Within TASK, interstitial H near the interface of amorphous Al2O3 on bixbyite In2O3(001) (1.2 Å into the amorphous Al2O3 from interface 1, bonded to 1 O at charge +1, bonded to 2 In at charge -1) (remark: one site in one model; shallow levels aren't counted) is found to have a stable charge across the gap of bixbyite In2O3 of 1 e.